Relaxed structures from a DFT study of OH adsorbed on InP(100)-(2×2), ending in P dimers with one H each

They can include metastable forms and reference structures, such as a clean host or a free molecule. Learned potentials proposed many of the starting structures, and made any amorphous part.

A slab (H9In32OP40, net moment 1 μB), relaxed in r2SCAN+rVV10 with the first 36 atoms held:
82
Lattice="11.7716 0 0 0 11.7716 0 0 0 31" pbc="T T F"
H 9.888 3.954 5
H 4.827 4.875 5
H 4.002 9.84 5
H 10.713 10.761 5
P 0.841 0.858 5.992
P 7.988 2.084 5.992
P 6.727 6.744 5.992
P 2.102 7.97 5.992
P 9.548 3.659 6.342
P 5.167 5.169 6.342
P 3.662 9.545 6.342
P 11.052 11.055 6.342
In 8.865 0.208 7.516
In 11.735 2.735 7.516
In 6.096 2.969 7.502
In 8.619 5.86 7.502
In 2.979 6.093 7.516
In 5.849 8.621 7.516
In 0.21 8.854 7.502
In 2.733 11.746 7.502
P 4.414 1.472 8.81
P 10.3 7.357 8.81
P 1.472 4.414 8.851
P 7.357 10.3 8.851
P 7.357 4.414 9.139
P 1.472 10.3 9.139
P 10.3 1.472 9.177
P 4.414 7.357 9.177
In 0 0 10.48
In 5.886 0 10.48
In 2.943 2.943 10.48
In 8.829 2.943 10.48
In 0 5.886 10.48
In 5.886 5.886 10.48
In 2.943 8.829 10.48
In 8.829 8.829 10.48
P 7.307 1.506 11.949
P 1.388 7.424 11.949
P 10.352 10.231 11.941
P 4.374 10.346 11.948
P 1.526 1.454 11.96
P 4.47 4.343 11.959
P 10.268 4.473 11.95
P 7.397 7.314 11.961
In 2.92 5.88 13.23
In 0.047 3.014 13.318
In 5.85 8.808 13.312
In 8.831 11.741 13.266
In 2.975 0.021 13.532
In 8.842 5.886 13.545
In 5.889 2.909 13.573
In 11.73 8.829 13.593
P 10.327 1.471 14.621
P 4.335 7.324 14.702
P 7.362 10.268 14.669
P 1.504 4.501 14.753
P 4.463 1.413 15.133
P 7.408 4.368 15.094
P 10.249 7.347 15.128
P 1.47 10.361 15.059
In 11.759 0.283 16.345
In 2.863 3.042 16.312
In 5.77 5.961 16.29
In 8.933 2.667 16.356
In 0.16 5.871 16.43
In 2.967 8.701 16.36
In 8.545 8.833 16.388
In 6.168 11.673 16.389
O 4.341 4.485 17.071
P 9.59 11.019 17.517
P 11.111 3.65 17.555
P 5.164 9.488 17.551
H 3.897 4.918 17.831
P 8.034 0.815 17.898
P 0.966 2.151 17.856
P 1.369 7.511 17.941
P 6.645 7.848 17.862
H 10.784 3.94 18.9
H 4.832 9.789 18.893
H 9.935 10.709 18.854
P 2.573 6.255 19.177
H 3.534 7.255 19.515

A slab (H9In32OP40, net moment 1 μB), relaxed in r2SCAN+rVV10 with the first 36 atoms held:
82
Lattice="11.7716 0 0 0 11.7716 0 0 0 31" pbc="T T F"
H 9.888 3.954 5
H 4.827 4.875 5
H 4.002 9.84 5
H 10.713 10.761 5
P 0.841 0.858 5.992
P 7.988 2.084 5.992
P 6.727 6.744 5.992
P 2.102 7.97 5.992
P 9.548 3.659 6.342
P 5.167 5.169 6.342
P 3.662 9.545 6.342
P 11.052 11.055 6.342
In 8.865 0.208 7.516
In 11.735 2.735 7.516
In 6.096 2.969 7.502
In 8.619 5.86 7.502
In 2.979 6.093 7.516
In 5.849 8.621 7.516
In 0.21 8.854 7.502
In 2.733 11.746 7.502
P 4.414 1.472 8.81
P 10.3 7.357 8.81
P 1.472 4.414 8.851
P 7.357 10.3 8.851
P 7.357 4.414 9.139
P 1.472 10.3 9.139
P 10.3 1.472 9.177
P 4.414 7.357 9.177
In 0 0 10.48
In 5.886 0 10.48
In 2.943 2.943 10.48
In 8.829 2.943 10.48
In 0 5.886 10.48
In 5.886 5.886 10.48
In 2.943 8.829 10.48
In 8.829 8.829 10.48
P 4.438 4.362 11.935
P 10.251 4.485 11.95
P 4.363 10.37 11.943
P 1.546 1.409 11.957
P 7.311 1.511 11.953
P 7.43 7.306 11.955
P 1.395 7.409 11.968
P 10.362 10.227 11.962
In 0.002 2.944 13.241
In 5.905 8.861 13.243
In 8.865 0.007 13.284
In 2.906 5.857 13.275
In 5.859 2.944 13.525
In 8.846 5.887 13.591
In 11.743 8.809 13.617
In 2.967 11.762 13.59
P 4.38 7.397 14.6
P 10.286 1.549 14.685
P 1.486 4.339 14.697
P 7.402 10.285 14.661
P 4.49 1.437 15.119
P 7.286 4.441 15.066
P 10.311 7.31 15.222
P 1.448 10.324 15.152
In 2.837 2.958 16.345
In 5.825 6.182 16.283
In 3.021 8.632 16.339
In 11.703 0.307 16.375
In 8.891 2.865 16.406
In 0.25 5.72 16.397
In 8.605 8.897 16.402
In 6.203 11.719 16.367
P 3.715 5.173 17.495
P 5.182 9.565 17.526
P 9.572 11.093 17.555
P 2.148 6.721 17.847
P 8.027 0.886 17.898
P 6.717 7.981 17.883
P 1.26 1.818 17.986
P 0.106 3.663 18.276
H 10.667 3.201 18.842
H 4.069 4.863 18.83
H 4.836 9.878 18.863
H 9.923 10.778 18.889
H 1.212 5.196 19.358
O 0.778 4.347 19.591

A slab (H9In32OP40, net moment 1 μB), relaxed in r2SCAN+rVV10 with the first 36 atoms held:
82
Lattice="11.7716 0 0 0 11.7716 0 0 0 31" pbc="T T F"
H 9.888 3.954 5
H 4.827 4.875 5
H 4.002 9.84 5
H 10.713 10.761 5
P 0.841 0.858 5.992
P 7.988 2.084 5.992
P 6.727 6.744 5.992
P 2.102 7.97 5.992
P 9.548 3.659 6.342
P 5.167 5.169 6.342
P 3.662 9.545 6.342
P 11.052 11.055 6.342
In 8.865 0.208 7.516
In 11.735 2.735 7.516
In 6.096 2.969 7.502
In 8.619 5.86 7.502
In 2.979 6.093 7.516
In 5.849 8.621 7.516
In 0.21 8.854 7.502
In 2.733 11.746 7.502
P 4.414 1.472 8.81
P 10.3 7.357 8.81
P 1.472 4.414 8.851
P 7.357 10.3 8.851
P 7.357 4.414 9.139
P 1.472 10.3 9.139
P 10.3 1.472 9.177
P 4.414 7.357 9.177
In 0 0 10.48
In 5.886 0 10.48
In 2.943 2.943 10.48
In 8.829 2.943 10.48
In 0 5.886 10.48
In 5.886 5.886 10.48
In 2.943 8.829 10.48
In 8.829 8.829 10.48
P 1.555 1.405 11.949
P 7.408 7.323 11.949
P 10.341 10.254 11.948
P 4.363 10.369 11.941
P 7.318 1.515 11.961
P 4.447 4.356 11.95
P 10.245 4.486 11.959
P 1.417 7.374 11.96
In 0.024 2.949 13.23
In 8.865 0.021 13.313
In 2.896 5.815 13.319
In 5.883 8.86 13.266
In 5.872 2.943 13.545
In 11.741 8.808 13.532
In 2.985 0 13.593
In 8.826 5.919 13.573
P 4.388 7.358 14.621
P 10.38 1.505 14.703
P 7.352 10.333 14.669
P 1.439 4.328 14.753
P 4.466 1.481 15.129
P 7.306 4.461 15.094
P 10.252 7.416 15.133
P 1.474 10.239 15.06
In 8.945 2.869 16.291
In 0.079 5.787 16.312
In 2.956 8.546 16.345
In 11.749 0.129 16.36
In 2.783 2.957 16.431
In 5.782 6.163 16.356
In 8.547 8.927 16.389
In 6.17 11.767 16.388
O 10.371 4.347 17.073
P 5.125 9.581 17.517
P 3.604 5.179 17.555
P 9.551 11.113 17.551
H 10.814 3.916 17.834
P 8.069 0.981 17.862
P 1.574 1.318 17.944
P 1.978 6.679 17.856
P 6.681 8.014 17.898
H 3.932 4.89 18.9
H 4.78 9.892 18.854
H 9.882 10.811 18.893
P 0.365 2.579 19.17
H 11.173 1.581 19.508

A slab (H9In32OP40, net moment 1 μB), relaxed in r2SCAN+rVV10 with the first 36 atoms held:
82
Lattice="11.7716 0 0 0 11.7716 0 0 0 31" pbc="T T F"
H 9.888 3.954 5
H 4.827 4.875 5
H 4.002 9.84 5
H 10.713 10.761 5
P 0.841 0.858 5.992
P 7.988 2.084 5.992
P 6.727 6.744 5.992
P 2.102 7.97 5.992
P 9.548 3.659 6.342
P 5.167 5.169 6.342
P 3.662 9.545 6.342
P 11.052 11.055 6.342
In 8.865 0.208 7.516
In 11.735 2.735 7.516
In 6.096 2.969 7.502
In 8.619 5.86 7.502
In 2.979 6.093 7.516
In 5.849 8.621 7.516
In 0.21 8.854 7.502
In 2.733 11.746 7.502
P 4.414 1.472 8.81
P 10.3 7.357 8.81
P 1.472 4.414 8.851
P 7.357 10.3 8.851
P 7.357 4.414 9.139
P 1.472 10.3 9.139
P 10.3 1.472 9.177
P 4.414 7.357 9.177
In 0 0 10.48
In 5.886 0 10.48
In 2.943 2.943 10.48
In 8.829 2.943 10.48
In 0 5.886 10.48
In 5.886 5.886 10.48
In 2.943 8.829 10.48
In 8.829 8.829 10.48
P 1.539 1.416 11.949
P 4.464 4.35 11.95
P 10.243 4.488 11.948
P 10.356 10.227 11.949
P 4.359 10.371 11.941
P 7.285 1.529 11.958
P 7.432 7.302 11.954
P 1.404 7.407 11.963
In 0.011 2.964 13.24
In 5.902 8.854 13.237
In 8.818 11.75 13.245
In 2.931 5.864 13.269
In 2.971 0.014 13.58
In 5.852 2.94 13.594
In 8.847 5.889 13.596
In 11.748 8.817 13.594
P 10.301 1.472 14.608
P 4.436 7.359 14.608
P 1.488 4.379 14.671
P 7.346 10.313 14.663
P 7.348 4.422 15.144
P 1.471 10.308 15.13
P 4.401 1.472 15.166
P 10.295 7.358 15.188
In 11.706 0.261 16.337
In 8.889 2.694 16.324
In 3.072 8.639 16.317
In 2.727 3 16.436
In 0.204 5.758 16.356
In 5.8 6.134 16.377
In 8.565 8.903 16.373
In 6.121 11.742 16.373
P 11.038 3.627 17.543
P 5.186 9.57 17.544
P 9.559 11.057 17.527
P 3.687 5.157 17.553
P 2.185 6.669 17.726
P 8.004 0.852 17.87
P 0.833 2.076 17.907
P 6.726 7.99 17.9
O 5.039 2.178 18.602
H 10.693 3.963 18.873
H 4.812 9.873 18.875
H 9.901 10.748 18.865
H 5.824 1.871 19.073
H 4.75 2.971 19.069
